formula, system, method, remark, net Ru GPC at 300 °C [atoms/nm²], net Ru GPC at 400 °C [atoms/nm²]
"thermal ALD of Ru on Ru(0001) from Ru(dmpd)2, then NH3, then H2", "doses: 10 Pa for 2 s then 100 Pa for 10 s then 100 Pa for 10 s, with 5 s purges, dmpd: 2,4-dimethylpentadienyl", a mean-field microkinetic model on r2SCAN+rVV10//rev-vdW-DF2 (worse than guessing on published processes), "this model missed its lab check; the model has no sink for the precursor's carbon, so any that stays limits growth; self-limited growth", 0.94, 0.91